Computed values

Q: What does HSE06 ΔSCF on r2SCAN geometries give for the vacancy–F complex (V$_{Zr}$–F$_{O}$) in O$_4$SiZr (I4$_1$/amd) (charge -1, atom: Si with 3 O at 1.60 to 1.61 Å and 1 F at 1.62 Å, 1.6 Å from the defect) (remark: such values missed their lab check; the frozen core may make Si's shifts 10 to 20% too large)?
A: The ΔE$_B$(Si 2p) relative to the perfect crystal is 0.51 eV.

Q: What does DFT-LDA give for barium-doped Hf$_{0.5}$Zr$_{0.5}$O$_2$, monoclinic P21/c polymorph, 6.25% cation-site substitution, 3.12% of O sites vacant as compensation (Hf$_{15}$Zr$_{15}$Ba$_2$O$_{62}$ SQS supercell, one configuration, matched to the polar phase's (001) plane at -2% biaxial strain, own lowest-energy orientation) (remark: not checked against measurements)?
A: The energy difference from the polar Pca2_1 film, E − E$_{film}$(Pca2_1) is -8.8 meV per formula unit.

Q: What does BEEF-vdW on rev-vdW-DF2 geometries give for an ordered monolayer of the thiol C6H5F9S (R-SH → RS* + ½ H2, R = 1H,1H,2H,2H-perfluorohexyl) on bare Ru(0001) surface (coverage 2.65 molecules nm⁻², 1 per surface cell) (remark: not checked against measurements)?
A: The monolayer formation energy per molecule from the uncoated substrate and the vapor (negative values favorable) is -2.28 eV and the WF of the uncoated surface is 5.24 eV.

Task: estimate the r2SCAN+rVV10 result for scandium-doped Hf$_{0.75}$Zr$_{0.25}$O$_2$, monoclinic P21/c polymorph, 12.5% cation-site substitution, 3.12% of O sites vacant as compensation (zero stress, one Hf$_{21}$Zr$_7$Sc$_4$O$_{62}$ special quasirandom structure (SQS)).
Answer: average QTAIM atomic charge of Sc 2.11 e, average QTAIM atomic charge of Hf 2.71 e, average QTAIM atomic charge of Zr 2.68 e and average QTAIM atomic charge of O -1.36 e